| compound | case | method | remark | Arrhenius activation energy referenced to the adsorbed state at 250 °C [eV] | log10 of the pre-exponential factor for the reaction from the adsorbed state in s⁻¹ at 250 °C | decadic logarithm of the rate coefficient in s⁻¹ for reaction out of the adsorbed state at 250 °C | log10(k_−1/s⁻¹) for the reverse step at 250 °C | log10 of the reaction probability at 250 °C |
|---|---|---|---|---|---|---|---|---|
| OH-terminated amorphous SiO2 (4.1 OH nm⁻²) | reaction Ru(tmm)(CO)3 → Ru(tmm)(CO)2* + CO (Ru(tmm)(CO)3 = tricarbonyl(trimethylenemethane)ruthenium) at a full inhibitor layer of tris(dimethylamino)(methyl)silane (bound by SiMe(NMe2)3 + H* → SiC5H15N2* + C2H7N; 1.4 per nm²), 1.45 nm² cell, gas at 10 Pa | transition-state theory on r²SCAN+rVV10 | not checked against measurements; one patch of a glass that a learned potential made; the slab has a lower form; with estimated vibrations | 1.85 | 11.9 | -5.9 | 11.7 | -18.4 |